Fe5O6 (space group P-1) by r²SCAN+U => magnetic moment per atom 0.0 Bohr magnetons per atom
In2Hg3 (space group I-43d) by PBEsol => magnetic moment per atom 0.0 Bohr magnetons per atom
inverse spinel Co2MgO4 (space group Imma) by r²SCAN => magnetic moment per atom 0.0 Bohr magnetons per atom
Hg2ZrDy (space group Fm-3m) by r²SCAN (remark: 4f moments left out; the magnetic order is undecided) => magnetic moment per atom 0.3 Bohr magnetons per atom